Within r2SCAN on HSE06 geometries, a P-on-In antisite in zinc-blende indium(III) phosphide (charge +1, spin 1/2, about C3v symmetry, nucleus: In with 4 P at 2.54 to 2.61 Å, 6.44 Å from the atom with the most spin, mean of 3 alike) (remark: its structure isn't quite that of the measured centre) is found to have a spin density integrated over the atom's Voronoi cell of 0.014 electrons. Co on Ti's site in anatase TiO2 (I41/amd) (charge -2, spin 3/2, about C2 symmetry, nucleus: Co with 6 O at 2.02 to 2.13 Å, part of the defect and with the most spin) was studied in HSE, where its spin density integrated over the atom's Voronoi cell equals 2.727 electrons, its integrated s spin density inside the atomic PAW sphere equals 0.007 electrons, its p-orbital spin population in the atom's PAW sphere equals 0.012 electrons and its integrated d spin density inside the atomic PAW sphere equals 2.698 electrons. Ag on a lattice site in C (carbon) (Fd-3m) (charge -1, spin 1, about C3v symmetry, nucleus: C with 4 C at 1.51 to 1.55 Å, 3.98 Å from the atom with the most spin, mean of 3 alike) was studied in r2SCAN on HSE06 geometries, where its spin density integrated over the atom's Voronoi cell equals 0.023 electrons. Within HSE, Zn on Hf's site in HfZrO4 (Pc) (polar orthorhombic phase, Hf and Zr in alternate (001) planes, charge -1, spin 1/2, about C1 symmetry, nucleus: Hf with 7 O at 2.03 to 2.27 Å, 4.69 Å from the atom with the most spin) (remark: this charge is never the stable one) is found to have a spin density integrated over the atom's Voronoi cell of 0.001 electrons. Within DD-PBE0 on HSE06 geometries, F incorporated on the O sublattice adjacent to La incorporated on the Hf sublattice in o-hafnium dioxide (Pca21) (charge -1, spin 1/2, on the O site with 3 Hf at a mean 2.10 Å, about C1 symmetry, nucleus: La with 7 O at 2.20 to 2.77 Å and 1 F at 2.47 Å, part of the defect, 3.82 Å from the atom with the most spin) (remark: this charge is never the stable one; the electron may be partly the host's own) is found to have a spin density integrated over the atom's Voronoi cell of 0.004 electrons. Fe incorporated on the Si sublattice in 3C-carborundum (3C polytype, charge 0, spin 2, about C3v symmetry, nucleus: Fe with 4 C at 1.97 to 1.99 Å, part of the defect and with the most spin) was studied in HSE (remark: may be spin-contaminated), where its spin density integrated over the atom's Voronoi cell equals 3.628 electrons, its integrated s spin density inside the atomic PAW sphere equals 0.024 electrons, its p-orbital spin population in the atom's PAW sphere equals 0.092 electrons and its integrated d spin density inside the atomic PAW sphere equals 3.389 electrons. S on Si's site next to interstitial F in diamond cubic Si (Fd-3m) (charge 0, spin 1/2, about Cs symmetry, nucleus: Si with 4 Si at 2.36 to 2.37 Å, 5.88 Å from the atom with the most spin, mean of 2 alike) was studied in PBEsol on HSE06 geometries (remark: probably depends on the cell's size; sensitive to the k-mesh), where its spin density integrated over the atom's Voronoi cell equals 0.006 electrons. Y incorporated on the Al sublattice adjacent to H in an interstitial position in wurtzite aluminium nitride (P63mc) (charge 0, spin 1/2, about Cs symmetry, nucleus: Y with 1 H at 2.15 Å and 5 N at 2.16 to 2.90 Å, part of the defect, 2.15 Å from the atom with the most spin) was studied in HSE (remark: this charge is never the stable one), where its spin density integrated over the atom's Voronoi cell equals 0.019 electrons, its integrated s spin density inside the atomic PAW sphere equals -0.002 electrons, its p-orbital spin population in the atom's PAW sphere equals 0.028 electrons, its integrated d spin density inside the atomic PAW sphere equals 0.021 electrons and its N_f↑ − N_f↓ in the atom's PAW sphere equals 0.014 electrons. Within HSE, Ge incorporated on the Si sublattice adjacent to Sn incorporated on the Si sublattice in alpha-quartz silicon dioxide (P3221) (charge -1, spin 1/2, about C1 symmetry, nucleus: Si with 4 O at 1.58 to 1.63 Å, 3.34 Å from the atom with the most spin) (remark: a lower, rearranged state exists) is found to have a spin density integrated over the atom's Voronoi cell of 0.003 electrons, an integrated s spin density inside the atomic PAW sphere of 0.001 electrons and a p-orbital spin population in the atom's PAW sphere of 0.002 electrons. Within HSE, F incorporated on the O sublattice adjacent to N incorporated on the O sublattice in hexagonal lanthanum(III) oxide (P-3m1) (charge -1, spin 1/2, on the O site with 6 La at a mean 2.73 Å and the O site with 4 La at a mean 2.39 Å, about Cs symmetry, nucleus: La with 1 N at 2.33 Å, 5 O at 2.35 to 2.89 Å and 1 F at 2.82 Å, 3.73 Å from the atom with the most spin, mean of 2 alike) (remark: this charge is never the stable one; the defect's images may have set the spin's place) is found to have a spin density integrated over the atom's Voronoi cell of 0.043 electrons, a p-orbital spin population in the atom's PAW sphere of 0.001 electrons, an integrated d spin density inside the atomic PAW sphere of 0.018 electrons and a N_f↑ − N_f↓ in the atom's PAW sphere of 0.006 electrons. Mo incorporated on the Ti sublattice in tetragonal strontium titanium oxide (I4/mcm) (charge -1, spin 3/2, about C4h symmetry, nucleus: Mo with 6 O at 2.02 Å, part of the defect and with the most spin) was studied in PBEsol on HSE06 geometries (remark: some of the distortion may be the host's own), where its spin density integrated over the atom's Voronoi cell equals 1.368 electrons. Ti in an interstitial position in zinc-blende gallium(III) arsenide (charge +2, spin 1, about C3v symmetry, nucleus: Ti with 4 Ga at 2.66 to 2.71 Å and 6 As at 2.79 to 2.87 Å, part of the defect and with the most spin) was studied in HSE, where its spin density integrated over the atom's Voronoi cell equals 1.630 electrons, its integrated s spin density inside the atomic PAW sphere equals 0.012 electrons, its p-orbital spin population in the atom's PAW sphere equals 0.014 electrons and its integrated d spin density inside the atomic PAW sphere equals 1.400 electrons. Within r2SCAN on HSE06 geometries, Tc incorporated on the Sn sublattice in rutile stannic oxide (P42/mnm) (charge 0, spin 3/2, about D2h symmetry, nucleus: Tc with 6 O at 2.02 to 2.03 Å, part of the defect and with the most spin) is found to have a spin density integrated over the atom's Voronoi cell of 2.383 electrons. Cu on Ge's site in diamond-cubic Ge (Fd-3m) (at the measured lattice, charge -1, spin 1, about C3v symmetry, nucleus: Ge with 4 Ge at 2.45 Å, 6.2 Å from the atom with the most spin, mean of 3 alike) was studied in r2SCAN on HSE06 geometries (remark: the ground state is unsure; probably depends on the cell's size; sensitive to the k-mesh), where its spin density integrated over the atom's Voronoi cell equals 0.019 electrons. Within DD-PBE0 on HSE06 geometries, N on O's site next to Sc on Zr's site in monoclinic ZrO2 (P21/c) (charge +1, spin 1/2, on the O site with 3 Zr at a mean 2.09 Å, about C1 symmetry, nucleus: Sc with 6 O at 2.06 to 2.27 Å and 1 N at 2.13 Å, part of the defect, 2.13 Å from the atom with the most spin) is found to have a spin density integrated over the atom's Voronoi cell of -0.004 electrons. Within HSE, Hf incorporated on the Al sublattice adjacent to H in an interstitial position in θ-aluminium oxide (charge -1, spin 1/2, on the Al site with 6 O at a mean 1.93 Å, about Cs symmetry, nucleus: Hf with 1 H at 1.96 Å and 6 O at 2.03 to 2.30 Å, part of the defect and with the most spin) is found to have a spin density integrated over the atom's Voronoi cell of 0.354 electrons, an integrated s spin density inside the atomic PAW sphere of 0.005 electrons, a p-orbital spin population in the atom's PAW sphere of 0.007 electrons and an integrated d spin density inside the atomic PAW sphere of 0.318 electrons.